HSE06 predicts that SnWO5 (C2) (+3% uniaxial strain along [010]) has a calculated Eg of 3.85 eV.
WC predicts that Al8 Nb1 Ti3 (#8) has a calculated Eg of 0.00 eV.
mBEEF gives As2 Ga2 N1 Sb1 (#44) a calculated Eg of 0.00 eV.
r²SCAN predicts that CuCd2GaS4 (I-42m) has a calculated Eg of 0.98 eV.
r²SCAN predicts that Hg1 Sn1 Te3 Zn1 (#107) (at 1 GPa) has a calculated Eg of 0.00 eV.
r²SCAN gives Al3 Pt1 Ta1 Ti1 (#164) (P-3m1 order with 62% unlike pairs) a calculated Eg of 0.00 eV.
SCAN0 predicts that Al3 Au1 O6 (#2) (remark: doubtful: the step to a band edge, which was taken from another method's bands, may not hold here) has a calculated Eg of 4.61 eV.
r2SCAN-L gives Mn1 Ni6 Zn1 (#187) a calculated Eg of 0.00 eV.
r²SCAN gives Ir1 Rh3 (#194) (on the lattice of Rh3Co) a calculated Eg of 0.00 eV.
HSE06 predicts that LiInGeSe4 (I-4) has a calculated Eg of 2.57 eV.
M06-HF gives Ga2 In1 Se2 Te1 (#156) (at 1.5 GPa) a calculated Eg of 5.32 eV.
mBJ predicts that Ge1 O1 Pt1 (#29) has a calculated Eg of 1.65 eV.